DFT results

| Compound | Case | Functional | Remark | Result |
|---|---|---|---|---|
| H/Si(111) at a coverage of one H on each first-layer Si | reaction Si-H* + AlCl3 → Si-AlCl2* + HCl (ligand exchange on a hydrogen-ended surface), simulation cell of area 1.15 nm² | r2SCAN+rVV10 | not checked against measurements | E_act (adsorbed reactants → TS) 1.54 eV; ΔE‡ relative to separated reactants 0.90 eV; activation barrier for the reverse reaction, starting from the adsorbed products 0.43 eV; overall ΔE‡ including the desorption step (greatest rise from any state to any that follows it) 1.63 eV |
| OH-terminated α-cristobalite SiO₂(101), 4.9 single SiOH/nm² | reaction O-SiH(NMe2)2* + NH3 → O-SiH(NH2)(NMe2)* + HNMe2 (co-reactant's ligand exchange; following O-H* + SiH(NMe2)3 → O-SiH(NMe2)2* + HNMe2; the grafted Si is bonded to one O of the surface), surface supercell of 1.63 nm² | RPBE//r2SCAN+rVV10 | r2SCAN+rVV10 missed its lab check on barriers; a higher saddle may lie on the way; the saddle covers only a later part of the step; the saddle may be that of another motion | barrier height referenced to the adsorbed state 0.47 eV; apparent activation energy (TS relative to the separated reactants) 0.14 eV; E_a,rev (from adsorbed products) 0.52 eV; E_a,overall incl. desorption (largest energy increase from any state to a later one) 0.91 eV |